First-principles data

* orthorhombic Al4 As3 Sb1 (space group Pmm2), on the lattice of Ga4As3Sb: PBE theoretical minimum vertical band gap 0.888 eV
* monoclinic Cd2 Hg1 Mg1 Se4 (space group Cm): HSE06@PBE theoretical minimum vertical band gap 1.403 eV